{"formula": "WMn2MgO6", "sg": "P21/c, monoclinic", "xc": "r2SCAN+U", "m_e* (DOS) [mₑ]": 2.5, "effective conduction band density of states (300 K) [cm⁻³]": 9.9e+19, "energy of the next same-spin conduction band above the lowest conduction band [eV]": 0.12, "m_h [mₑ]": 5.3, "density of states effective mass of holes [mₑ]": 8.1, "valence-band effective DOS at room temperature [cm⁻³]": 5.8e+20}
{"formula": "FrPaB2O6", "sg": "Pmn21", "xc": "r²SCAN", "m_e* (DOS) [mₑ]": 20, "effective conduction band density of states (300 K) [cm⁻³]": 2.3e+21, "energy offset of the second conduction band from the first [eV]": 0.00, "m_h [mₑ]": 1.3, "density of states effective mass of holes [mₑ]": 2.2, "valence-band effective DOS at room temperature [cm⁻³]": 8.3e+19}
{"formula": "Ca7SCl12", "sg": "R-3, rhombohedral", "xc": "r2SCAN+rVV10", "m_e* (DOS) [mₑ]": 2.3, "effective conduction band density of states (300 K) [cm⁻³]": 9e+19, "energy offset of the second conduction band from the first [eV]": 0.23, "m_h [mₑ]": 5.1, "density of states effective mass of holes [mₑ]": 12, "valence-band effective DOS at room temperature [cm⁻³]": 1e+21}
{"formula": "MoMgLa2O6", "sg": "P-1, triclinic", "xc": "r2SCAN+U", "m_e* (DOS) [mₑ]": 4.0, "effective conduction band density of states (300 K) [cm⁻³]": 2e+20, "energy of the next same-spin conduction band above the lowest conduction band [eV]": 0.93, "m_h [mₑ]": 15, "density of states effective mass of holes [mₑ]": 14, "valence-band effective DOS at room temperature [cm⁻³]": 1.3e+21}
{"formula": "PHSF2", "sg": "P21/c, monoclinic", "xc": "r2SCAN+rVV10", "m_e* (DOS) [mₑ]": 1.5, "effective conduction band density of states (300 K) [cm⁻³]": 4.6e+19, "energy offset of the second conduction band from the first [eV]": 0.08, "m_h [mₑ]": 8.5, "density of states effective mass of holes [mₑ]": 15, "valence-band effective DOS at room temperature [cm⁻³]": 1.5e+21}
{"formula": "CrZnLa2O6", "sg": "P-1, triclinic", "xc": "r2SCAN+U", "m_e* (DOS) [mₑ]": 5.0, "effective conduction band density of states (300 K) [cm⁻³]": 2.8e+20, "energy of the next same-spin conduction band above the lowest conduction band [eV]": 1.42, "m_h [mₑ]": 5.9, "density of states effective mass of holes [mₑ]": 12, "valence-band effective DOS at room temperature [cm⁻³]": 1e+21}
{"formula": "SrMo3B4O12", "sg": "P1, triclinic", "xc": "r2SCAN+U", "m_e* (DOS) [mₑ]": 16, "effective conduction band density of states (300 K) [cm⁻³]": 1.6e+21, "energy of the next same-spin conduction band above the lowest conduction band [eV]": 1.14, "m_h [mₑ]": 13, "density of states effective mass of holes [mₑ]": 13, "valence-band effective DOS at room temperature [cm⁻³]": 1.2e+21}
{"formula": "N2H8MnF6", "sg": "P63mc, hexagonal", "xc": "r2SCAN+U+rVV10", "m_e* (DOS) [mₑ]": 15, "effective conduction band density of states (300 K) [cm⁻³]": 1.5e+21, "energy of the next same-spin conduction band above the lowest conduction band [eV]": 0.00, "opposite-spin CB edge relative to the overall CB minimum [eV]": 0.68, "m_h [mₑ]": 31, "density of states effective mass of holes [mₑ]": 30}
{"formula": "PdP2", "sg": "Pa-3, cubic", "xc": "r²SCAN", "m_e* (DOS) [mₑ]": 0.47, "effective conduction band density of states (300 K) [cm⁻³]": 8.1e+18, "energy offset of the second conduction band from the first [eV]": 0.00, "m_h [mₑ]": 0.19, "density of states effective mass of holes [mₑ]": 1.1, "valence-band effective DOS at room temperature [cm⁻³]": 3e+19}
{"formula": "W2CoLa2Ba2O12", "sg": "R-3m, rhombohedral", "xc": "r2SCAN+U", "m_e* (DOS) [mₑ]": 1.5, "effective conduction band density of states (300 K) [cm⁻³]": 4.6e+19, "energy of the next same-spin conduction band above the lowest conduction band [eV]": 0.19, "opposite-spin CB edge relative to the overall CB minimum [eV]": 0.14, "m_h [mₑ]": 3.6, "density of states effective mass of holes [mₑ]": 6.2}
{"formula": "stillwellite-type SrBPO5", "xc": "r²SCAN", "m_e* (DOS) [mₑ]": 0.50, "effective conduction band density of states (300 K) [cm⁻³]": 8.8e+18, "energy offset of the second conduction band from the first [eV]": 1.43, "m_h [mₑ]": 1.6, "density of states effective mass of holes [mₑ]": 2.8, "valence-band effective DOS at room temperature [cm⁻³]": 1.2e+20}
{"formula": "Sr2PtRhO6", "sg": "C2/m", "xc": "r²SCAN", "m_e* (DOS) [mₑ]": 12, "effective conduction band density of states (300 K) [cm⁻³]": 1.1e+21, "energy of the next same-spin conduction band above the lowest conduction band [eV]": 0.28, "m_h [mₑ]": 1.9, "density of states effective mass of holes [mₑ]": 4.2, "valence-band effective DOS at room temperature [cm⁻³]": 2.2e+20}
{"formula": "C9H9F3N2O3S", "sg": "P21, monoclinic", "xc": "r2SCAN+rVV10", "m_e* (DOS) [mₑ]": 22, "effective conduction band density of states (300 K) [cm⁻³]": 2.5e+21, "energy offset of the second conduction band from the first [eV]": 0.00, "m_h [mₑ]": 20, "density of states effective mass of holes [mₑ]": 13, "valence-band effective DOS at room temperature [cm⁻³]": 1.2e+21}
{"formula": "Cu3LiRb4F12", "sg": "I4/mmm, tetragonal", "xc": "r²SCAN", "m_e* (DOS) [mₑ]": 1.7, "effective conduction band density of states (300 K) [cm⁻³]": 5.7e+19, "energy of the next same-spin conduction band above the lowest conduction band [eV]": 0.26, "m_h [mₑ]": 0.90, "density of states effective mass of holes [mₑ]": 4.8, "valence-band effective DOS at room temperature [cm⁻³]": 2.6e+20}
{"formula": "CeAg2KCl8", "sg": "P-1, triclinic", "xc": "r2SCAN+rVV10", "m_e* (DOS) [mₑ]": 5.0, "effective conduction band density of states (300 K) [cm⁻³]": 2.8e+20, "energy of the next same-spin conduction band above the lowest conduction band [eV]": 0.45, "m_h [mₑ]": 1.7, "density of states effective mass of holes [mₑ]": 6.1, "valence-band effective DOS at room temperature [cm⁻³]": 3.7e+20}
{"formula": "ScY2Na3Se6", "sg": "C2/m, monoclinic", "xc": "r2SCAN+rVV10", "m_e* (DOS) [mₑ]": 1.4, "effective conduction band density of states (300 K) [cm⁻³]": 3.9e+19, "energy offset of the second conduction band from the first [eV]": 0.29, "m_h [mₑ]": 0.71, "density of states effective mass of holes [mₑ]": 1.4, "valence-band effective DOS at room temperature [cm⁻³]": 4.1e+19}
{"formula": "TlRbCsCl3", "sg": "P21/m, monoclinic", "xc": "r2SCAN+rVV10", "m_e* (DOS) [mₑ]": 7.8, "effective conduction band density of states (300 K) [cm⁻³]": 5.5e+20, "energy offset of the second conduction band from the first [eV]": 0.00, "m_h [mₑ]": 11, "density of states effective mass of holes [mₑ]": 14, "valence-band effective DOS at room temperature [cm⁻³]": 1.3e+21}
{"formula": "VTi2Se4", "sg": "C2/m, monoclinic", "xc": "r²SCAN", "m_e* (DOS) [mₑ]": 5.0, "effective conduction band density of states (300 K) [cm⁻³]": 2.8e+20, "energy of the next same-spin conduction band above the lowest conduction band [eV]": 0.07, "m_h [mₑ]": 1.5, "density of states effective mass of holes [mₑ]": 3.4, "valence-band effective DOS at room temperature [cm⁻³]": 1.6e+20}
{"formula": "Mn2NbP12", "sg": "C2/c, monoclinic", "xc": "r²SCAN", "m_e* (DOS) [mₑ]": 2.4, "effective conduction band density of states (300 K) [cm⁻³]": 9.2e+19, "energy of the next same-spin conduction band above the lowest conduction band [eV]": 0.17, "m_h [mₑ]": 3.8, "density of states effective mass of holes [mₑ]": 5.2, "valence-band effective DOS at room temperature [cm⁻³]": 2.9e+20}
{"formula": "IrTlCs2Cl6", "sg": "Fm-3m, cubic", "xc": "r2SCAN+rVV10", "m_e* (DOS) [mₑ]": 4.9, "effective conduction band density of states (300 K) [cm⁻³]": 2.7e+20, "energy offset of the second conduction band from the first [eV]": 0.00, "m_h [mₑ]": 4.5, "density of states effective mass of holes [mₑ]": 15, "valence-band effective DOS at room temperature [cm⁻³]": 1.4e+21}
{"formula": "Gd2O2Te", "sg": "I4/mmm, tetragonal", "xc": "r²SCAN", "m_e* (DOS) [mₑ]": 4.8, "effective conduction band density of states (300 K) [cm⁻³]": 2.6e+20, "energy of the next same-spin conduction band above the lowest conduction band [eV]": 0.37, "m_h [mₑ]": 0.50, "density of states effective mass of holes [mₑ]": 3.0, "valence-band effective DOS at room temperature [cm⁻³]": 1.3e+20}
{"formula": "orthorhombic Tl2Cd2S3O12", "xc": "r²SCAN", "m_e* (DOS) [mₑ]": 5.3, "effective conduction band density of states (300 K) [cm⁻³]": 3e+20, "energy offset of the second conduction band from the first [eV]": 0.00, "m_h [mₑ]": 13, "density of states effective mass of holes [mₑ]": 13, "valence-band effective DOS at room temperature [cm⁻³]": 1.1e+21}
{"formula": "zinc-blende GeSi", "sg": "F-43m, cubic", "xc": "r²SCAN", "m_e* (DOS) [mₑ]": 1.2, "effective conduction band density of states (300 K) [cm⁻³]": 3.3e+19, "energy offset of the second conduction band from the first [eV]": 0.30, "m_h [mₑ]": 0.26, "density of states effective mass of holes [mₑ]": 0.95, "valence-band effective DOS at room temperature [cm⁻³]": 2.3e+19}
{"formula": "C8H12N2O5", "sg": "P-1, triclinic", "xc": "r2SCAN+rVV10", "m_e* (DOS) [mₑ]": 16, "effective conduction band density of states (300 K) [cm⁻³]": 1.5e+21, "energy offset of the second conduction band from the first [eV]": 0.01, "m_h [mₑ]": 15, "density of states effective mass of holes [mₑ]": 10, "valence-band effective DOS at room temperature [cm⁻³]": 8.5e+20}